First-principles data

Q: What does PBEsol Born charges give for the cell's unreacted Si-H bonds (7, held in place) around the step Si-H* + Si(nPr)(OMe)3 → Si-Si(nPr)(OMe)2* + MeOH on Si(100)-(2×1) with the dangling bond of each dimer atom saturated by H (1.2 nm² cell) (remark: not checked against measurements; the product may have lower forms; rough, from few k-points)?
A: The total IR intensity of their stretching modes after the reaction step (electric field normal to the surface) is 74 km/mol.

Q: What does PBEsol Born charges give for the cell's unreacted O-H bonds (3, held in place) around the step O-H* + Si(nPr)(OMe)3 → O-Si(nPr)(OMe)2* + MeOH on amorphous SiO$_{2}$ surface carrying 4.1 × 10¹⁴ OH/cm² (1.5 nm² cell) (remark: not checked against measurements; one small patch, and a learned potential made the glass; the product may have lower forms; rough, from few k-points)?
A: The total IR intensity of their stretching modes after the reaction step (electric field normal to the surface) is 26 km/mol.